Calculated properties

Crystal & System & Theory & Minimum K–Mg interatomic distance in charge state +1 [Å] \\
\hline
B1 magnesium oxide & K$_{i}$ & DD-RSH-CAM & 2.15 \\